crystal	space group	system	theory	remark	result
lone germanium adatom on monolayer WS2	-	-	r²SCAN+rVV10	-	shortest distance to an S atom at the most stable adsorption site 2.32 angstrom; adatom z coordinate at its ground-state site, with the clean surface's topmost atom at z = 0 2.31 angstrom; Bader charge at the preferred adsorption site 0.24 e; adatom local spin magnetic moment, magnitude, by Hirshfeld analysis at the energetically most favorable site 1.36 Bohr magnetons
non-crystalline Ga-Zn oxide of metal composition Ga:Zn = 1:5	-	Zn atom (bonded to 4 O; 3.34 Å from the defect) at interstitial H (charge +1; as a hydroxyl; nearest metals Zn at 2.5 Å, Zn at 2.6 Å, Zn at 2.6 Å, Zn at 2.7 Å and Zn at 2.7 Å)	HSE06 on r²SCAN geometries	such values missed their lab check; a learned potential made the glass; includes a lasting rearrangement of the glass; the sign means little, as η is near 1	⁶⁷Zn quadrupole coupling constant (C_Q) -18.3 MHz
zinc-blende ZnSe	F-43m	Nb on Zn's site	HSE	a charge may not be stable	highest thermodynamically stable charge state 3 e
aqueous-phase scission of the tungsten–oxygen bond in WO2(OH)-OWO2OH (a molecular model for WO3) by H3PO4	-	1 further explicit water, etchant at 1 mol/L, an alternative to the lowest path found, a path on which the metal first binds the new group	LC-ωPBE-D3(BJ)/SMD//B3LYP-D4	this method missed its lab check; the metal has fewer neighbors than in many solids, so may react far more easily than its film; the metal may hold too few waters; ωB97M-V's barriers on metals are below measured ones; forms with a further bridge, which can be much lower, were left out	largest free energy barrier at 25 °C measured from the reactants or any preceding minimum 44.1 kJ/mol
magnesium oxide	-	Al_{Mg}–H_{i} complex, charge +1, spin 1/2, about Cs symmetry, nucleus: O with 1 H at 1.91 Å and 6 Mg at 2.06 to 2.18 Å, 1.91 Å from the atom with the most spin, mean of 2 alike	HSE	this charge is never the stable one	PAW-sphere p spin population of the atom 0.105 electrons
gas-phase protolysis Rh(MeCp)(chd) + HI → Rh(chd)I + MeCpH	-	MeCpH: 1-methylcyclopentadiene, chd: 1,3-cyclohexadiene	transition-state theory with Eckart tunneling on PBE0-D3(BJ)//ωB97X-D3(BJ)	the same calculation in ωB97M-V missed its lab check on rates	decadic logarithm of the reaction rate constant in cm³ per molecule per second at 100 °C in the high-pressure limit -18.8; decadic logarithm of the reaction rate constant in cm³ per molecule per second at 200 °C in the high-pressure limit -17.8; decadic logarithm of the reaction rate constant in cm³ per molecule per second at 300 °C in the high-pressure limit -17.0; decadic logarithm of the reaction rate constant in cm³ per molecule per second at 400 °C in the high-pressure limit -16.5
Ti at the Σ9 symmetric tilt grain boundary with [1-10] tilt axis and (221) habit plane in fcc Ir	-	Ir-site substitution at the site of greatest compression, GB area per solute 0.89 nm²	r²SCAN	this method missed its lab check	energy change on moving the solute from a substitutional site in bulk Ir to the segregation site 0.12 eV
m-HfO2 (111) slab in vacuum (P21/c, 6 cation layers)	-	unpassivated slab, 1 Si in place of Hf per 49 Å² in-plane cell, dopants in the surface cation plane	r²SCAN+rVV10	not checked against measurements; the k-mesh can miss a band edge	ionization energy of the surface near the dopants 7.29 eV; ionisation potential of the surface furthest from the dopants 6.96 eV; electron affinity (EA) at the face closest to the dopants 2.99 eV; electron affinity (EA) at the face farther from the dopants 2.66 eV; calculated VBM–CBM gap (counting any surface states) 4.30 eV
clean InP(110) surface	-	etch step CHF3(g) → CHF2 (on 1 P) + F (on 1 In) (CHF3 breaking its C-F bond), 1.47 nm² slab cell	transition-state theory on RPBE//r²SCAN+rVV10	not checked against measurements	log10(rate/s⁻¹) per free site, from the gas at 1 Torr and 25 °C -25.2; log10(rate/s⁻¹) per free site, from the gas at 1 Torr and 250 °C -13.6; log10(rate/s⁻¹) per free site, from the gas at 1 Torr and 600 °C -7.2
β-gallium oxide	-	Li_{Ga}–v_{O} complex, charge -1, spin 1/2, on the O site with 3 Ga at a mean 1.91 Å and the Ga site with 6 O at a mean 2.00 Å, about C1 symmetry, nucleus: O with 3 Ga at 1.84 to 1.94 Å, 1.86 Å from the atom with the most spin	DD-PBE0 on HSE06 geometries	this charge is never the stable one	isotropic ¹⁷O hyperfine constant A_iso -57.7 MHz; anisotropic ¹⁷O hyperfine coupling constant b (A∥ = a + 2b) -11.8 MHz; eQV_zz/h at the ¹⁷O nucleus 6.66 MHz; N↑ − N↓ in the atom's Voronoi cell 0.071 electrons
baddeleyite (zirconia)	-	Cl_{O}–Nb_{Zr} complex, charge -1, spin 1/2, on the O site with 3 Zr at a mean 2.09 Å, about C1 symmetry, nucleus: Zr with 7 O at 2.11 to 2.31 Å, 3.02 Å from the atom with the most spin	PBEsol on HSE06 geometries	hardly checked against measurements for such a metal; the isotropic part lacks core polarization	⁹¹Zr dipolar hyperfine term T (A∥ = a_iso + 2T) 0.98 MHz
a-In–Ga–Zn–O with cation ratio In:Ga:Zn = 1:3:6	-	O atom (bonded to 1 Ga and 3 Zn; 2.93 Å from the defect) at an O vacancy holding two H (charge 0; as two H on metals; the missing O was bonded to 1 Ga and 3 Zn; nearest metals Ga at 1.6 Å, Zn at 2.1 Å, Zn at 2.2 Å, Zn at 2.7 Å and Zn at 3.4 Å)	r²SCAN	not checked against measurements; a learned potential made the glass; with the core hole its sign may differ	initial-state oxygen 1s core-electron binding energy minus its mean value in the film without defects 0.26 eV; initial-state ΔBE(O 1s) vs. the same atom without the defect -0.04 eV
Sn_2 on the Ru(0001) surface with θ_H = 1 ML in fcc hollows	-	lowest-energy non-flat-lying structure	r²SCAN+rVV10	the heaped form may be barely stable, or a saddle	smallest Sn-Sn separation within the cluster 2.75 angstrom; d_min to surface H 2.18 angstrom; net atomic charge summed over the cluster, Bader method 0.56 e; ms of the cluster (Hirshfeld, net) 1.4 Bohr magnetons; E_adh (vs. isolated cluster at its as-adsorbed geometry, positive if bound) 2.18 eV
gas-phase oxidative addition NbHCp2 + H2O → NbH2Cp2(OH)	-	-	transition-state theory with Eckart tunneling on PW6B95-D3(BJ)//ωB97X-D3(BJ)	the same calculation in ωB97M-V missed its lab check on rates; needs a change of spin, so may be far slower; may be far slower at low pressure	singlet-channel log₁₀[k∞(100 °C)/(cm³ molecule⁻¹ s⁻¹)] -17.4; singlet-channel log₁₀[k∞(200 °C)/(cm³ molecule⁻¹ s⁻¹)] -16.8; singlet-channel log₁₀[k∞(300 °C)/(cm³ molecule⁻¹ s⁻¹)] -16.3; singlet-channel log₁₀[k∞(400 °C)/(cm³ molecule⁻¹ s⁻¹)] -15.9
a-In–Ga–Zn–O with cation ratio In:Ga:Zn = 2:3:1	-	In atom (neighbours O at 2.04, 2.07, 2.10 and 2.41 Å; nearest metal Zn at 2.93 Å; 1.41 Å from the defect) at an O vacancy (charge +1; the missing O was bonded to 1 In and 2 Ga; nearest metals In at 1.4 Å, Ga at 2.0 Å, Ga at 2.4 Å, In at 3.3 Å and Zn at 3.5 Å)	HSE06 on r²SCAN geometries	not checked against measurements; a learned potential made the glass; this method's Ga and In couplings were 30 to 70% too small in two measured radicals; the isotropic part lacks core polarization; this form is never the stable one in HSE06	isotropic part of the ¹¹⁵In hyperfine tensor 1332 MHz; smallest-magnitude principal value of the ¹¹⁵In hyperfine tensor 1267 MHz; principal value of A(¹¹⁵In) with the second-largest magnitude 1269 MHz; ¹¹⁵In HFCC (largest-magnitude principal component) 1460 MHz
zinc blende Si0.5Ge0.5	#216	B_{Ge}–v_{Si} complex, an ordered alloy, charge 0, C3v symmetry, local vibrational mode: the 2nd highest of 3, in a phonon gap	r²SCAN	may depend on the cell's size and k-points	displacement angle θ relative to ⟨111⟩ (defect B) 1 deg
alpha-alumina	-	Ga_{Al}–O_{i} complex, charge -1, spin 1/2, about C1 symmetry, nucleus: Ga with 6 O at 1.90 to 2.15 Å, part of the defect, 4.08 Å from the atom with the most spin	DD-PBE0 on HSE06 geometries	this charge is never the stable one; the isotropic part lacks core polarization	⁶⁹Ga isotropic hyperfine coupling -47.4 MHz; ⁶⁹Ga anisotropic hyperfine parameter b (A∥ = a + 2b) 2.89 MHz
porous OSG (SiCOH) network of composition Si27C18O45H54 with three Si atoms for every two methyl groups	-	reaction Si-CH3 + H2S → Si-SH + CH4 of one molecule with one Si-CH3 bond, minimum from a search over such bonds	r²SCAN+rVV10	barely checked against measurements; the glass is a bond-switching model; probably about 0.2 eV too low, to judge by coupled cluster on molecules	ΔE‡ (relative to the separated gas molecule and glass) 2.05 eV
amorphous In-Ga oxide (In:Ga = 1:5)	-	Ga atom (bonded to 5 O; 3.76 Å from the defect) at an O vacancy with one H 2.9 Å away (charge -1; as H on metal; the missing O was bonded to 4 Ga; the metals nearest to the vacant site are Ga at 1.4 Å, Ga at 1.5 Å, Ga at 2.4 Å, Ga at 3.5 Å and Ga at 3.8 Å)	r²SCAN	such values missed their lab check; a learned potential made the glass; metals trap two of the electrons, and in HSE06 such forms are almost never as stable as charge +1	nuclear quadrupole coupling constant C_Q of ⁷¹Ga -25.1 MHz; electric field gradient asymmetry parameter 0.53
the reaction C2H4* → CH2CH* + H* on Hf/N-terminated HfN(100)	-	-	rev-vdW-DF2	-	C-H separation at the saddle point for the dissociating bond 1.76 angstrom; magnitude of the imaginary vibrational wavenumber at the saddle point, slab kept rigid 621 cm⁻¹; net Bader charge on the adsorbate in the activated complex -1.05 e; ZPVE correction to the forward barrier height -0.12 eV
the reaction Al(CH3)2Cl2* → Al(CH3)Cl2* + CH3* on Al-terminated D023-ZrAl3(110)	-	-	harmonic transition-state theory on rev-vdW-DF2	this method missed its lab check on barriers; the saddle is mainly another motion than the bond's breaking; further bonds break past the saddle	log10 of the forward rate coefficient in s⁻¹ at 200 °C 7.5; log10 of the forward rate coefficient in s⁻¹ at 300 °C 8.4; log10 of the forward rate coefficient in s⁻¹ at 400 °C 9.0; log10 of the backward rate constant in site⁻¹ s⁻¹ at 300 °C and unit coverages 4.4
antiparallel-stacked bilayer of ZnBr2 in the CdI2 structure on GaSe, AbbA AcB configuration	-	stacking written from the bottom layer up, anion sites capitalized, lattice mismatch fully accommodated by strain	optB86b-vdW	not checked against measurements	electrostatic potential difference (vacuum above minus vacuum below) 35.8 mV
β-Si3N4(0001) with surface densities of 6.0 nm⁻² for NH2 and 6.0 nm⁻² for NH	-	band of the symmetric N-H stretch of hydrogen-bonded NH2 bonded to Hf and Si (one mode per cell) at the reacting site before the step N-H* + N-HfCl3* → (N)2HfCl2* + HCl (earlier: HfCl4 binds at N-H and loses Cl as HCl), 1.5 nm² per periodic cell	r²SCAN+rVV10	not checked against measurements	IR intensity per cell with the field normal to the surface 13 km/mol
ordered Hf0.5Zr0.5O2	#7	Sb_{Hf}, total magnetic moment 0 μB for q = +1 and 1 μB for q = 0	r²SCAN	one charge is never the lowest (negative U); such energies were too low in their lab check	Eem^vert (e⁻ capture, initial q = +1) 0.39 eV; vertical optical transition energy for electron ionization at q = 0 3.02 eV